Formula	Case	Functional	C effective coordination number	Mean bond length around C [Å]
P21/c monoclinic phase of Hf₀.₅Zr₀.₅O₂ with C dopants at 3.12% of anion sites and charge-neutralizing O vacancies at 3.12% of sites	zero pressure, one Hf₁₆Zr₁₆C₂O₆₀ SQS	r²SCAN+rVV10	3.9	2.155